{"formula": "Nb3B4", "sg": "Immm, no. 71", "case": "shear strain of +3% between the [010] and [100] directions", "xc": "DFT (LDA)", "average DOS within approximately ±0.2 eV of the Fermi level [states/eV per atom]": 0.297}